Simulation summary

formula	system	theory	apparent activation energy relative to the gas-phase reactant [eV]	coverage-induced shift of the transition-state energy from its clean-surface value, both relative to the gas phase [eV]
reaction Rh(CH2CHCHCH2)(Cp)* → Rh(CH2CHCHCH2)* + (Cp)* on Rh(111) precovered with 5.7 NH per nm²	simulation cell of 1.57 nm² in the surface plane	RPBE//rev-vdW-DF2	1.62	2.22